Calculated properties

Compound  Symmetry  System  Functional  Remark  Result
gas-phase ion-pair formation e⁻ + Ni(CO)3(CNMe) → Ni(CO)2(CNMe)⁻ + CO⁺ + e⁻  -  CNMe: methyl isocyanide  ωB97M-V//ωB97X-D3(BJ)  not checked against measurements  thermodynamic threshold (T = 0 K) 14.77 eV
Ni adatom on Si-terminated fluorite NiSi2(111)  -  bulk-truncated surface, most stable termination  RPBE  the same calculation in r2SCAN missed its lab check on pure metals' adatoms; which defect holds an off-stoichiometry is unsure; a lower path may exist; this ideal face wouldn't be stable in equilibrium  effective diffusion barrier, formation energy plus migration barrier, stoichiometric crystal at 300 °C 2.31 eV
regular gallium-oxygen bond near the interface of amorphous HfO2 on amorphous InGa3Zn2O8  -  1.6 Å into the amorphous InGa3Zn2O8 from interface 2, total charge 0, reaction: among the atoms of Ga-O + H2, a step that breaks Ga-O, In-O, In-O, Hf-O, Hf-H and H-H and forms In-H, O-Hf and O-H  RPBE  one path at one site in one model; a more direct path may be much lower; the reactants have a lower arrangement; not checked against measurements  energy barrier from the initial state to the transition state 1.31 eV
monoclinic HfO2  P2_1/c, no. 14  point defect Hf_i, net magnetization 1 μB (q = +1), 0 μB (q = 0), metastable geometry for q = 0  hybrid DFT (HSE06)  such barriers missed their lab check, and real ones can be far lower  classical thermal barrier for electron capture from the 1D configuration-coordinate model, starting charge state +1 0.02 eV; E_b (Marcus), electron capture, q = +1 0.01 eV
hexagonal AlTi2C  P6_3/mmc, no. 194  Co hopping between interstitial positions  HSE06 on r2SCAN geometries  a hybrid on so coarse a k-mesh is unreliable in a metal  magnetic moment of the cobalt atom in the minimum-energy configuration 1.62 μB
SiCH2CHCH2 adsorbed on Si-terminated IrSi(011) (axes b < a < c)  -  -  rev-vdW-DF2  this method missed its lab check  ΔE_f (vs. CH4(g), SiH4(g), H2(g)) 1.13 eV
MoSi2(110) surface step MoO2Cl(a) → MoO2(a) + Cl(a) (tetragonal phase, Mo/Si-terminated)  -  -  r2SCAN+rVV10//rev-vdW-DF2  this method puts whole depositions too far uphill  ΔE_rxn (species adsorbed separately) 0.03 eV
Si0.5Ge0.5(100)-(2×1) at 1 ML H coverage (one H on each dimer atom)  -  band of the bend of GeH bonded to Ge and two Si (2 modes per cell) at the reacting site after the step Si-H* + MoO2Cl2 → Si-MoO2Cl* + HCl, cell covering 1.2 square nanometres  rev-vdW-DF2  one random arrangement of the alloy; the product may have lower forms  harmonic vibrational frequency (intensity-weighted average) 534 cm^-1
cubic CuPt7  Fm-3m, no. 225  -  TASK  not checked against measurements  Sharvin conductance per unit area through the (001) plane 1.49 ×10¹⁵ S/m²; Sharvin conductance per unit area through the (110) plane 1.48 ×10¹⁵ S/m²; Sharvin conductance per unit area through the (111) plane 1.40 ×10¹⁵ S/m²; mean ballistic G/A, averaged over all planes 1.49 ×10¹⁵ S/m²
gas-phase reaction CoCp(CO)2 + Si(OH)4 → Co(OSi(OH)3)(CO)2 + CpH  -  second reactant: a molecular model of a silanol, in a model with no Si-H; surface modeled: silica  ωB97M-V//ωB97X-D3(BJ)  not checked against measurements; the new group bends back onto the metal, which a surface may not allow  enthalpy of reaction at 298 K 79.0 kJ mol⁻¹; Gibbs free energy change for the reaction at 100 °C and 1 bar 68.4 kJ mol⁻¹; Gibbs free energy change for the reaction at 200 °C and 1 bar 66.4 kJ mol⁻¹; Gibbs free energy change for the reaction at 300 °C and 1 bar 64.5 kJ mol⁻¹; Gibbs free energy change for the reaction at 400 °C and 1 bar 62.7 kJ mol⁻¹
amorphous In-Ga-Zn oxide (In:Ga:Zn = 10:1:1)  -  In atom (neighbours O at 2.09, 2.09, 2.16, 2.18 and 2.28 Å; nearest metal In at 3.36 Å; 2.5 Å from the defect) at an O vacancy (charge +2; the missing O was bonded to 3 In; nearest metals In at 2.3 Å, In at 2.3 Å, In at 2.5 Å, In at 3.1 Å and In at 3.2 Å)  DFT (r2SCAN)  not checked against measurements; a learned potential made the glass; without the cell's charged background, about 0.2 eV higher per unit of positive charge; with the core hole its sign may differ  ΔE_B(In 1s, initial state) with respect to the pristine-film In average 0.55 eV; initial-state In 1s core-level binding energy shift relative to the same atom in the defect-free structure 0.28 eV
O diffusion into the Ir(111) surface  -  adsorbed oxygen at 10.3 atoms per nm² (6 per cell), only the most loosely bound atom below the surface, moving from its most favorable site at most 2.15 Å deep to the most favorable one between 2.15 and 4.3 Å deep  RPBE + harmonic transition-state theory on rescaled rev-vdW-DF2 geometries and vibrations  not checked against measurements  log10 k (k in s⁻¹) at 200 °C -18.3; log10 k (k in s⁻¹) at 300 °C -12.8; log10 k (k in s⁻¹) at 400 °C -8.9
gas-phase dissociative ionization e⁻ + Bi(vinyl)3 → Bi(vinyl)2⁺ + C2H3 + 2 e⁻  -  -  r2SCAN-D4//ωB97X-D3(BJ)  not checked against measurements  thermodynamic threshold (T = 0 K) 9.18 eV
amorphous gallium-zinc oxide (5:1 Ga:Zn)  -  O atom (bonded to 3 Ga; 2.83 Å from the defect) at an O vacancy (charge 0; the missing O was bonded to 3 Ga; nearest metals Ga at 1.6 Å, Ga at 1.6 Å, Ga at 2.3 Å, Ga at 3.3 Å and Ga at 3.7 Å)  HSE06 on r2SCAN geometries  such values missed their lab check; a learned potential made the glass  oxygen-17 quadrupolar coupling C_Q 5.71 MHz
gaseous RhH(PF3)3  -  name: hydridotris(trifluorophosphine)rhodium  ωB97M-V without VV10//ωB97X-D3(BJ)  -  μ 0.17 D
orthorhombic NiSi  Pnma, no. 62  point defect F_i, additional low-energy F_i geometry, neighbours Si ×1 and Ni ×3, nearest pristine-lattice Si site at 1.02 Å  DFT (r2SCAN)  -  lowest of the three local vibrational mode energies of F (host atoms fixed) 27 meV; second-lowest of the three local vibrational mode energies of F (host atoms fixed) 43 meV; highest of the three localised-mode energies of fluorine (frozen host) 63 meV